{"formula": "ZrSi₂", "sg": "Cmcm", "case": "freestanding (010) thin film (t = 3.96 nm), 26 atomic layers thick, terminated on each side by Si 2.14 Å above the next Zr plane before relaxation, current in the [001] direction at 300 K", "xc": "RPBE on rescaled r2SCAN geometries", "remark": "not checked against measurements", "ballistic Landauer conductance per width [G₀/nm]": 20.2, "specific ballistic conductance Gb/A [×10¹⁵ S/m²]": 0.392, "ballistic conductance per unit area relative to bulk": 1.03, "conductivity relative to bulk at the same constant relaxation time": 0.922}
{"formula": "Ru₂Al₃", "sg": "I4/mmm", "case": "freestanding (001) thin film (t = 0.71 nm), 5 atomic layers thick, terminated on each side by Al 1.26 Å above the next Ru plane before relaxation, current in the [110] direction at 300 K", "xc": "DFT (r2SCAN)", "remark": "not checked against measurements", "ballistic Landauer conductance per width [G₀/nm]": 4.31, "specific ballistic conductance Gb/A [×10¹⁵ S/m²]": 0.468, "ballistic conductance per unit area relative to bulk": 0.911, "conductivity relative to bulk at the same constant relaxation time": 1.19}